{"formula": "tetragonal Zr4RuCo", "sg": "I422, #97", "xc": "WC", "remark": "doubtful: it includes the strain energy of another functional's geometry", "formation energy [eV per atom]": -0.32}
{"formula": "tetragonal Mg3Y4Ga", "sg": "P4/mmm, #123", "xc": "AM05", "remark": "doubtful: it includes the strain energy of another functional's geometry", "formation energy [eV per atom]": -0.23}
{"formula": "Ca6SbP5", "sg": "P31m", "xc": "r2SCAN", "formation energy [eV per atom]": -1.20}
{"formula": "VPtS3Se", "sg": "P3m1", "case": "spins ferromagnetic", "xc": "TM", "remark": "doubtful: it includes the strain energy of another functional's geometry", "formation energy [eV per atom]": -0.60}